DFT results

amorphous SiO<sub>2</sub> with an amorphous Al<sub>2</sub>O<sub>3</sub> overlayer, O vacancy (charge 0; 4.4 Å into the amorphous Al2O3 from the interface; nearest its centre are Al at 1.2 Å, Al at 1.6 Å and O at 2.2 Å) in a stack
functional: PBEsol on HSE06 geometries
remark: atoms' shifts narrowly missed their lab check; one small model of the interface; includes a wider rearrangement of the stack; atoms move off their sites
initial-state Al 2p XPS shift produced by the defect at a single atomic site 1.2 Å from its center: 0.24 eV
initial-state Al 2p XPS shift produced by the defect at a single atomic site 1.6 Å from its center: 0.04 eV
defect-induced initial-state O 1s binding-energy shift for one atom 2.2 Å from the defect center (lower-valued of 2 site types at that distance): -0.24 eV
defect-induced initial-state O 1s binding-energy shift for one atom 2.2 Å from the defect center (higher-valued of 2 site types at that distance): 0.80 eV
initial-state Al 2p XPS shift produced by the defect at a single atomic site 2.2 Å from its center: 0.46 eV
initial-state O 1s XPS shift produced by the defect at a single atomic site 2.7 Å from its center: 0.50 eV

amorphous InGaZnO<sub>4</sub> with an amorphous Al<sub>2</sub>O<sub>3</sub> overlayer, O vacancy with added 2 F (charge 0; 0.5 Å into the amorphous Al2O3 from the interface; nearest its centre are F at 0.9 Å, F at 1.4 Å and Al at 1.6 Å) in a stack
functional: PBEsol on HSE06 geometries
remark: atoms' shifts narrowly missed their lab check; one small model of the interface; includes a wider rearrangement of the stack; atoms move off their sites
initial-state Al 2p XPS shift produced by the defect at a single atomic site 1.6 Å from its center: 0.95 eV
initial-state Al 2p XPS shift produced by the defect at a single atomic site 2.2 Å from its center: 0.25 eV
defect-induced initial-state O 1s binding-energy shift for one atom 2.4 Å from the defect center (lower-valued of 2 site types at that distance): -0.14 eV
defect-induced initial-state O 1s binding-energy shift for one atom 2.4 Å from the defect center (higher-valued of 2 site types at that distance): 0.38 eV
initial-state Al 2p XPS shift produced by the defect at a single atomic site 2.5 Å from its center: 0.29 eV
initial-state O 1s XPS shift produced by the defect at a single atomic site 2.5 Å from its center: 0.81 eV

amorphous Al<sub>2</sub>O<sub>3</sub> with an amorphous ZrO<sub>2</sub> overlayer, O vacancy (charge 0; 5.2 Å into the amorphous Al2O3 from the interface; nearest its centre are Al at 1.5 Å, Al at 1.8 Å and Al at 2.2 Å) in a stack
functional: PBEsol on HSE06 geometries
remark: atoms' shifts narrowly missed their lab check; one small model of the interface
initial-state Al 2p XPS shift produced by the defect at a single atomic site 1.5 Å from its center: -0.36 eV
initial-state Al 2p XPS shift produced by the defect at a single atomic site 1.8 Å from its center: -0.15 eV
initial-state Al 2p XPS shift produced by the defect at a single atomic site 2.2 Å from its center: 0.67 eV
initial-state O 1s XPS shift produced by the defect at a single atomic site 2.4 Å from its center: 0.41 eV
defect-induced initial-state O 1s binding-energy shift for one atom 2.5 Å from the defect center (lower-valued of 2 site types at that distance): 0.10 eV
defect-induced initial-state O 1s binding-energy shift for one atom 2.5 Å from the defect center (higher-valued of 2 site types at that distance): 0.26 eV

TiN(001)/amorphous Al<sub>2</sub>O<sub>3</sub>/TiN(001) with an excess of 5.2 O atoms nm⁻², Al on Ti's site (2.0 Å into the amorphous Al2O3 from the electrode's outer plane; nearest its centre are Al at 0.0 Å, O at 1.8 Å and O at 1.8 Å) in a stack
functional: PBEsol on r2SCAN geometries
remark: atoms' shifts narrowly missed their lab check; one small model of the interface; the stack has a lower, rebuilt form; includes a wider rearrangement of the stack; atoms move off their sites
initial-state Al 2p XPS shift produced by the defect at a single atomic site 2.8 Å from its center: 0.53 eV
defect-induced initial-state Ti 2p binding-energy shift for one atom 2.9 Å from the defect center (3rd highest value among 3 site types at that distance): -0.29 eV
defect-induced Ti 2p BE shift without final-state effects (one atom 2.9 Å from the defect center, 2nd highest signed value of the 3 site types there): 0.02 eV
defect-induced ΔE<sub>B</sub>(Ti 2p) (initial state, one atom 2.9 Å from the defect center, highest of 3 distinct values there): 0.18 eV
initial-state Al 2p XPS shift produced by the defect at a single atomic site 3.0 Å from its center: 0.80 eV
initial-state Al 2p XPS shift produced by the defect at a single atomic site 3.1 Å from its center: 0.29 eV